Formula & Space group & Case & Method & Remark & Result \\
\hline
delta-Ni3Sb & - & with the a axis shorter than b & RPBE & not checked against measurements & electron-phonon coupling strength λ 0.226; electron–phonon transport coupling parameter λtr for current along a 0.265; transport electron-phonon coupling constant λtr along b 0.247; transport electron-phonon coupling constant λtr along c 0.259; Allen-Dynes logarithmic average phonon frequency 14.8 meV \\
orthorhombic NiSi & Pmmn & with the a axis shorter than b & DFT (r2SCAN) & not checked against measurements & electron-phonon coupling strength λ 0.204; electron–phonon transport coupling parameter λtr for current along a 0.298; transport electron-phonon coupling constant λtr along b 0.255; transport electron-phonon coupling constant λtr along c 0.202; Allen-Dynes logarithmic average phonon frequency 22.0 meV \\
alpha-ThSi2-type LaSi2 & I41/amd & - & r2SCAN+SOC & not checked against measurements & electron-phonon coupling strength λ 0.544; electron–phonon transport coupling parameter λtr for current along a 0.541; transport electron-phonon coupling constant λtr along c 0.513; Allen-Dynes logarithmic average phonon frequency 19.9 meV \\
L12 Mg3In & Pm-3m & - & DFT (r2SCAN) & not checked against measurements & electron-phonon coupling strength λ 0.372; electron–phonon transport coupling parameter 0.331; Allen-Dynes logarithmic average phonon frequency 13.5 meV \\